We ran HSE06 on Zr on Hf's site next to interstitial O in monoclinic HfO2 (P21/c) and found that its binding energy E_b (Fermi level at the host's own trapped hole's level, energy cost of separating the pair) is 0.04 eV, its binding energy E_b (E_F at midgap, energy cost of separating the pair) is 0.07 eV, its binding energy E_b (E_F at the CBM, energy cost of separating the pair) is -0.04 eV and its binding energy E_b (neutral defects, energy cost of separating the pair) is 0.06 eV.
When a gallium vacancy paired with zinc incorporated on the gallium sublattice in CuAu-I ordered In0.5Ga0.5As (P-4m2) (ordered alloy) is calculated with HSE06 (remark: Zn_Ga–v_Ga(-2) is lower with its parts further apart; the host may rearrange around Zn_Ga–v_Ga(-2); Zn_Ga–v_Ga can rearrange into a lower defect; v_Ga can rearrange into a lower defect), the binding energy E_b (Zn(Ga)^{-1} + V(Ga)^{-1} -> (Zn(Ga)–V(Ga))^{-2}, energy cost of separating the pair) is -0.06 eV.
When Mg on Hf's site next to Sr on Hf's site in HfZrO4 (Pc) (an ordered alloy) is calculated with HSE06 (remark: the host may rearrange around Mg_Hf–Sr_Hf(+2); the host may rearrange around Mg_Hf(+1); a lower state of Mg_Hf(+1) may be missing; the host may rearrange around Sr_Hf(+2)), the binding energy E_b (Fermi level at the host's own trapped hole's level, energy cost of separating the pair) is 0.88 eV.
When a hydrogen interstitial defect paired with fluorine incorporated on the oxygen sublattice in sinoite (disilicon dinitride oxide) is calculated with HSE06 (remark: the host may rearrange around F_O–H_i(0); the host may rearrange around F_O(0)), the binding energy E_b (neutral defects, energy cost of separating the pair) is 4.15 eV.
We ran HSE06 on As on Si's site next to B on Si's site in diamond cubic Si (Fd-3m) and found that its binding energy E_b (E_F at the VBM, energy cost of separating the pair) is 0.36 eV, its binding energy E_b (E_F at midgap, energy cost of separating the pair) is 0.36 eV, its binding energy E_b (E_F at the CBM, energy cost of separating the pair) is 0.36 eV and its binding energy E_b (neutral defects, energy cost of separating the pair) is 1.51 eV.
We ran HSE06 on a hydrogen interstitial defect paired with an oxygen vacancy in baddeleyite (zirconia) and found that its binding energy E_b (Fermi level at the host's own trapped hole's level, energy cost of separating the pair) is -0.18 eV and its binding energy E_b (E_F at the CBM, energy cost of separating the pair) is 0.67 eV.
When a fluorine interstitial defect paired with tin incorporated on the gallium sublattice in IGZO (P2/m) (ordered alloy) is calculated with r²SCAN (remark: F_i can rearrange into a lower defect), the binding energy E_b (Sn(Ga)^{+1} + F(i)^{0} -> (Sn(Ga)–F(i))^{+1}, energy cost of separating the pair) is 0.50 eV and the binding energy E_b (Sn(Ga)^{+1} + F(i)^{-1} -> (Sn(Ga)–F(i))^{0}, energy cost of separating the pair) is 0.88 eV.
When In on Zn's site next to a vacancy of O in wurtzite ZnO (P63mc) is calculated with HSE06, the binding energy E_b (In(Zn)^{+1} + V(O)^{+2} -> (In(Zn)–V(O))^{+3}, energy cost of separating the pair) is -1.29 eV and the binding energy E_b (In(Zn)^{+1} + V(O)^{0} -> (In(Zn)–V(O))^{+1}, energy cost of separating the pair) is 0.57 eV.
When carbon incorporated on the oxygen sublattice paired with beryllium incorporated on the gallium sublattice in monoclinic gallium oxide is calculated with PBE0, the binding energy E_b (Be(Ga)^{-1} + C(O)^{+4} -> (Be(Ga)–C(O))^{+3}, energy cost of separating the pair) is 2.31 eV, the binding energy E_b (Be(Ga)^{-1} + C(O)^{0} -> (Be(Ga)–C(O))^{-1}, energy cost of separating the pair) is -0.77 eV and the binding energy E_b (Be(Ga)^{-1} + C(O)^{-1} -> (Be(Ga)–C(O))^{-2}, energy cost of separating the pair) is -1.23 eV.
When Li on Ga's site next to Si on Ga's site in wurtzite GaN (P63mc) is calculated with r²SCAN, the binding energy E_b (Li(Ga)^{0} + Si(Ga)^{+1} -> (Li(Ga)–Si(Ga))^{+1}, energy cost of separating the pair) is 0.39 eV, the binding energy E_b (Li(Ga)^{-1} + Si(Ga)^{+1} -> (Li(Ga)–Si(Ga))^{0}, energy cost of separating the pair) is 0.71 eV and the binding energy E_b (Li(Ga)^{-2} + Si(Ga)^{+1} -> (Li(Ga)–Si(Ga))^{-1}, energy cost of separating the pair) is 1.08 eV.
We ran HSE06 on Cl on S's site next to Nb on W's site in 2H-WS2 (P63/mmc) and found that its binding energy E_b (E_F at the VBM, energy cost of separating the pair) is 0.81 eV, its binding energy E_b (E_F at midgap, energy cost of separating the pair) is 0.81 eV, its binding energy E_b (E_F at the CBM, energy cost of separating the pair) is 0.42 eV and its binding energy E_b (neutral defects, energy cost of separating the pair) is 1.93 eV.
We ran HSE06 on B on C's site next to interstitial C in 4H-SiC (P63mc) (remark: B_C–C_i(+3) has rearranged away from the named sites) and found that its binding energy E_b (B(C)^{+1} + C(i)^{+2} -> (B(C)–C(i))^{+3}, energy cost of separating the pair) is 5.29 eV.